Calculated properties

Mo at the symmetric tilt GB in hcp Ru with boundary plane (11-21) and tilt axis [1-100] (substituting for Ru, 2.39 solute atoms per nm²) was studied in DFT-r2SCAN, where its shortest Mo-Ru distance equals 2.53 Å, its Bader charge of the Mo solute equals 0.86 e and its expansion normal to the boundary, relative to the clean one equals 0.02 Å.